First-principles data

Crystal, Functional, E_v(film) - E_v(substrate) [eV], E_c(film) - E_c(substrate) [eV]
film of cubic KCl(110) on cubic Y₂O₃(110), r2SCAN+rVV10 with HSE06 band edges, -1.50, -0.589
film of cubic RbF(100) on orthorhombic BaSi₂O₅(100), r2SCAN+rVV10 with HSE06 band edges, -0.943, 0.118
Pnnm RuSb2(110) on P-4m2 CdZnTe2(100) [zincblende (110)], r2SCAN+rVV10 with HSE06 band edges, -0.000704, -1.01
P21/c Bi2O3(010) on Pcca BiGaO3(001), r2SCAN+rVV10 with HSE06 band edges, 0.438, 0.557
film of hexagonal MoS₂(0001) on tetragonal AlInP₂(112) [zincblende (110)], r2SCAN+rVV10 with HSE06 band edges, 0.0675, -0.673
Fm-3m NaBr(100) on Fm-3m LiH(100), r2SCAN+rVV10 with HSE06 band edges, -1.41, -0.0350
"film of hexagonal MoTe₂(0001) on cubic ZrO₂(111), lattice match 2", r2SCAN+rVV10 with HSE06 band edges, 2.73, -1.06
film of triclinic HfZrO₄(001) [baddeleyite (001)] on pyroxene-type BiGaO₃(001), r2SCAN+rVV10 with HSE06 band edges, -1.48, 0.952
film of TiO₂(101) [I4₁/amd] on orthorhombic Ta₃N₅(001), r2SCAN+rVV10 with HSE06 band edges, -1.58, -0.222
Pnma SrSnO3(010) on Amm2 BaTiO3(100), r2SCAN+rVV10 with HSE06 band edges, -0.413, -0.354
film of cubic CaS(100) on tetragonal Th₂N₂Te(102), r2SCAN+rVV10 with HSE06 band edges, -1.76, -0.406
film of trigonal PtS₂(0001) on rock-salt MgO(100), r2SCAN+rVV10 with HSE06 band edges, 0.579, -4.91
"Fd-3m Si(110) on Pnma YScO3(110), fit 4", r2SCAN+rVV10 with HSE06 band edges, 2.80, -2.38
Pm-3m KMgF3(100) on F-43m AlAs(100), r2SCAN+rVV10 with HSE06 band edges, -5.21, 2.61
film of orthorhombic MoO₃(100) on monoclinic Ta₂O₅(110), r2SCAN+rVV10 with HSE06 band edges, -2.15, -3.63
"film of tetragonal SnO₂(100) on monoclinic BiScO₃(010), lattice match 2", r2SCAN+rVV10 with HSE06 band edges, -0.758, -1.49
"film of cubic NaCl(100) on orthorhombic Bi₂SiO₅(110), lattice match 3", r2SCAN+rVV10 with HSE06 band edges, -1.01, 1.93
film of rhombohedral CaPdF₆(101̄1) on tetragonal ZnP₂(001), r2SCAN+rVV10 with HSE06 band edges, -2.57, -0.256
film of monoclinic Sc₂Si₂O₇(110) on thortveitite-type In₂Si₂O₇(110), r2SCAN+rVV10 with HSE06 band edges, 0.183, 1.79
Immm Li2PdO2(001) on P42/n Ag4SiO4(101), r2SCAN+rVV10 with HSE06 band edges, 0.410, 1.86
film of cubic CuBr(110) on tetragonal CuGaSe₂(110), r2SCAN+rVV10 with HSE06 band edges, -0.260, 0.564
film of fluorite CaF₂(110) on tetragonal CuGaSe₂(110), r2SCAN+rVV10 with HSE06 band edges, -5.16, 2.97
film of cubic CuBr(100) on orthorhombic AgCuS(010), r2SCAN+rVV10 with HSE06 band edges, -0.282, 0.777
F-43m YNiSb(110) on P42/nmc ZrO2(100), r2SCAN+rVV10 with HSE06 band edges, 4.05, -1.25